Computed values

compound	symmetry	case	functional	lowest Γ-point phonon frequency excluding acoustic modes (imaginary reported as negative) [1/cm]
Ta₄WRe	P4/mmm	-	HSEsol	77.20
Ba₃In₂O₆	I4/mmm	under +4.5% shear between [110] and [001]	PET-MAD-S 1.6 (machine-learned potential)	62.45
MnNi₃S₄	P4̄3m	(110) in-plane biaxial strain of -2.25%	PET-OMat-S (machine-learned potential)	108.2
InGa3P2Sb2	P-4m2	-1% biaxial strain in the (001) plane	PET-MAD-S 1.6 (machine-learned potential)	56.32